Calculated properties

Formula; Space group; Case; Theory; Remark; Electron affinity [eV]
Zn6S5Se; P31m; (10-10) surface, 11.4 Å film; HSE06; -; 3.21
RhBr3; -; tellurium substitutional on bromine in a sheet, 1-in-24 replacement; HISS; doubtful; 5.18
rhombohedral TlRbI2(11-20); R3m, rhombohedral; d_slab = 14.7 Å; r2SCAN; -; 1.97
orthorhombic Zn2BaSb2(010); Pnma, orthorhombic; d_slab = 9.0 Å; r2SCAN; -; 2.88